[MACE-MPA-0 (machine-learned potential)] Sc2FeIr in P4/mmm: lowest zone-centre optic mode frequency (negative when imaginary) = 105.9 cm⁻¹
[MACE-MPA-0 (machine-learned potential)] Cd7Sn2 in P-31m: lowest zone-centre optic mode frequency (negative when imaginary) = 18.52 cm⁻¹
[GGA-PBEsol] Nb3W2 in C2/m: lowest zone-centre optic mode frequency (negative when imaginary) = 119.6 cm⁻¹
[PET-OMAD-S (machine-learned potential)] La3In2Ge4 in C2/m: lowest zone-centre optic mode frequency (negative when imaginary) = -28.54 cm⁻¹
[GGA-PBEsol] LiBi2NbO6 in R3: lowest zone-centre optic mode frequency (negative when imaginary) = 86.42 cm⁻¹, average electronic part of the relative permittivity = 6.141, static refractive index n(0) averaged over directions = 2.478, n_e − n_o = -0.128
[MACE-MPA-0 (machine-learned potential)] TaZnGa2 in P4/mmm: lowest zone-centre optic mode frequency (negative when imaginary) = 111.7 cm⁻¹
[GGA-PBEsol] MoCo4Pt in F-43m: lowest zone-centre optic mode frequency (negative when imaginary) = 85.40 cm⁻¹
[PET-MAD-S 1.6 (machine-learned potential)] Y3Au2Al7 in R-3m: lowest zone-centre optic mode frequency (negative when imaginary) = 78.60 cm⁻¹
[PET-OMAD-S (machine-learned potential)] Nb6C5N in P-31m: lowest zone-centre optic mode frequency (negative when imaginary) = 167.7 cm⁻¹
[LDA] Pb3SSe2 in P-3m1, +0.75% biaxial strain in the (0001) plane: lowest zone-centre optic mode frequency (negative when imaginary) = -34.56 cm⁻¹
[GGA-PBEsol] IrPt4Al5 in P4/mmm: lowest zone-centre optic mode frequency (negative when imaginary) = 42.85 cm⁻¹
[GGA-PBEsol] LiAgAlInS4 in I-4: lowest zone-centre optic mode frequency (negative when imaginary) = 52.29 cm⁻¹, average electronic part of the relative permittivity = 5.696, static refractive index n(0) averaged over directions = 2.387